First-principles data

When the Cd₂ZnSTe₂(010) surface (Cm, no. 8) (thickness t = 8.8 Å) is calculated with PBE0@PBE, the electron affinity (EA) is 3.40 eV.

When a nanosheet of BiSb₃Se₂Te₄ (Pm, no. 6) (1L) is calculated with PBE+D3(BJ), the electron affinity (EA) is 4.29 eV.

We ran LDA on the GaAlN₂(11-20) surface (P3m1, no. 156) (thickness t = 6.2 Å) and found that its electron affinity (EA) is 3.79 eV.

When the InGaAl₂N₄(100) surface (I-4, no. 82) (thickness t = 11.3 Å) is calculated with r2SCAN, the electron affinity (EA) is 4.41 eV.

When the GaAlAs₂(11-20) surface (P3m1, no. 156) (thickness t = 6.0 Å) is calculated with PBE+D3, the electron affinity (EA) is 4.42 eV.

We ran revPBE on the Si₃Ge(010) surface (Cc, no. 9) (hydrogen-terminated film, 6.7 Å thick) and found that its electron affinity (EA) is 3.54 eV.

When a (110) film of LiI (about 10 Å thick) is calculated with r2SCAN+D3(BJ), the electron affinity (EA) is 1.68 eV.

We ran r2SCAN+D3(BJ)+SOC on the (110) surface of zinc-blende GaAs (F-43m) (4.1 Å film) and found that its electron affinity (EA) is 3.70 eV. In the lab, it shows an electron affinity of 4.07 eV (single crystal, (110) face, photoelectric threshold minus gap).